First-principles data

RbCr<sub>2</sub>F<sub>6</sub> in C2/c, no. 15 by r²SCAN+U (remark: the magnetic order is undecided) → largest atomic moment 3.11 μB, magnetisation 0.00 T, lead of parallel spins over the best other order -3 meV per magnetic atom
NaPrCr<sub>2</sub>O<sub>6</sub> in Cmmm, no. 65 by r²SCAN (remark: 4f moments left out) → net magnetic moment 0.0 μB/atom
TiVAlB<sub>6</sub> in R3m, no. 160 by PBE → volume 8 Å³/atom
MnIrF<sub>6</sub> in R-3, no. 148 by r²SCAN → calculated band gap 0.0 eV
Na<sub>5</sub>VO<sub>4</sub>F<sub>2</sub> in P2<sub>1</sub>/c, no. 14 by r²SCAN → formation energy -2.5 eV/atom
Yb<sub>4</sub>Ge<sub>2</sub>O in I4/mmm, no. 139 by r²SCAN → formation energy -1.5 eV/atom
LaCoSb<sub>2</sub> in P4/nmm, no. 129 by r²SCAN → density 7.42 g/cm³, states at Fermi level 0.50 per eV per atom
TbAuBi in P6<sub>3</sub>mc, no. 186 by r²SCAN (remark: 4f moments left out) → net magnetic moment 0.0 μB/atom